First-principles data

compound, symmetry, functional, volume [A^3/atom]
TiFe2Rh, F-43m, DFT-r2SCAN, 13.2
PtAuBi, F-43m, DFT-r2SCAN, 22.6
RbGa₃Cl₈ (rubidium gallium chloride), #12, r²SCAN+rVV10, 29.8
Sr₂FePuO₆ (strontium iron plutonium oxide), #14, r²SCAN+U, 13.6
L21 ScNi₂Al, -, DFT-r2SCAN, 13.6
ScRhZn2, Pmmn, DFT-r2SCAN, 15.2
intermetallic V₂W₃Mo₂, #12, DFT-r2SCAN, 15.0
K₃NdSm₂S₆ (potassium neodymium samarium sulfide), #12, r²SCAN+rVV10, 26.9